Simulation summary

Formula, Space group, Case, Method, Remark, Result
orthorhombic Mo2In3Sb, "Fmm2, orthorhombic", -, HSE06 hybrid DFT, -, volume per atom 21.1 Å^3/atom
SrCdSn2P4, I-4, -, r2SCAN+D3(BJ)-ATM, -, m_h* (harmonic average over directions) 0.233 m₀
cubic NbRuAs, "F-43m, cubic", -, revPBE0, -, calculated smallest valence-to-conduction band gap at the same k-point 3.185 eV
tetragonal ZrPt2Zn, "P4/mmm, tetragonal", -, DFT (PBEsol), -, bulk modulus B_0 193 GPa
triclinic Bi3SbP4S4, "P1, triclinic", -, r2SCAN+D3(BJ), -, average distance d_avg from Bi to the 2 nearest atoms 2.644 angstrom
LiTaOsSi, F-43m, -, DFT (PBEsol), -, average electron effective mass 0.32 m₀
monoclinic Sn2GePb5, "Pm, monoclinic", -, DFT (PBEsol), -, minimum first-shell distance around Sn 2.820 angstrom; longest Sn–X distance (X = first-shell neighbor) 2.949 angstrom
VClBr3, Pmn21, at 3 GPa, LDA+U, -, maximum local spin moment 1.069 Bohr magnetons
tetragonal Ba2ZrS2Te2, "I4/mmm, tetragonal", -, PET-OMat-S (machine-learned potential), without LO-TO splitting, highest phonon wavenumber at q = 0 (without LO–TO splitting) 289 1/cm
Al4P2AsSb, P-42m, -, DFT (PBEsol), -, polycrystalline shear wave velocity 3.425 km/s; Debye temperature derived from elastic moduli 398.7 K
Ta5NbC2N4, Amm2, -, HSEsol, -, calculated E_g 0.00 eV
monoclinic MoOBr2I2, "C2/m, monoclinic", (001) in-plane biaxial strain of +0.75%, DFT-LDA, -, volume per atom 26.1 Å^3/atom
orthorhombic YSc6GaN8, "Cmmm, orthorhombic", -, PET-MAD-S 1.6 (machine-learned potential), -, volume per atom 11.5 Å^3/atom
Ru2AuAl3, P4/mmm, -, HSE06 hybrid DFT, doubtful: it includes the strain energy of another functional's geometry, formation energy per atom -0.81 eV per atom
monoclinic Cu2Ga2SeTe3, "C2, monoclinic", -, PET-OMat-S (machine-learned potential), without LO-TO splitting, highest phonon wavenumber at q = 0 (without LO–TO splitting) 207 1/cm
rhombohedral Ag3WO3F3, "R3, rhombohedral", -, r2SCAN meta-GGA, -, m_h* (harmonic average over directions) 3.011 m₀; Hill-averaged shear modulus G_H 9.31 GPa; E_Hill 26.52 GPa; elastic constant C11 103.8 GPa; elastic constant C12 81.15 GPa
NaAgF2, P21/m, "+2% uniaxial strain along [100], other dimensions held", DFT-LDA, -, total energy per atom referenced to zero strain 1.867 meV per atom; axial stress under uniaxial loading (tensile positive) 2.377 GPa
tetragonal Ti2NiAu, "P4mm, tetragonal", (100) in-plane biaxial strain of +1.2%, MACE-MPA-0 (machine-learned potential), -, softest optical mode frequency at q = 0 (negative if unstable) 110.0 1/cm
monoclinic ordered TiSi0.25Ge0.75, "Cm, monoclinic", -, PET-MAD-S 1.6 (machine-learned potential), -, formation energy per atom -0.67 eV per atom
rhombohedral Te2Se, "R3m, rhombohedral", (0001) in-plane biaxial strain of -2.4%, r2SCAN+rVV10, -, "total energy per atom referenced to zero strain 9.520 meV per atom; average in-plane normal stress (+ tensile, − compressive) -2.091 GPa"
trigonal NbW3S2Se6, "P3m1, trigonal", -, rVV10, -, average DOS within approximately ±0.4 eV of the Fermi level 0.236 states/eV per atom; Hill-averaged shear modulus G_H 30.93 GPa; E_Hill 77.54 GPa; elastic constant C11 172.3 GPa; elastic constant C12 44.94 GPa; elastic constant C13 13.73 GPa
AgAlSiS4, I-4, +0.5% biaxial strain in the (001) plane, N12, -, calculated E_g 3.22 eV
monoclinic ordered PbS0.25Te0.75, "C2/m, monoclinic", +1.5% uniaxial strain parallel to [010], GFN1-xTB (tight binding), -, total energy per atom referenced to zero strain 1.095 meV per atom; axial stress under uniaxial loading (tensile positive) 0.837 GPa
HgZn3Te4, P3m1, -, HSE06 hybrid DFT, -, calculated smallest valence-to-conduction band gap at the same k-point 1.248 eV